{"formula": "vanadium disilicide (VSi2)", "sg": "P6_222", "case": "Al_Si", "xc": "RPBE", "remark": "not checked against measurements", "formation energy relative to that of Al's most stable site (extreme V-rich limit, where a native defect costs no energy) [eV]": 0.00, "formation energy relative to that of Al's most stable site (extreme Si-rich limit, where a native defect costs no energy) [eV]": 1.33, "formation energy relative to that of Al's most stable site (chemical potentials midway between their two extremes) [eV]": 0.00}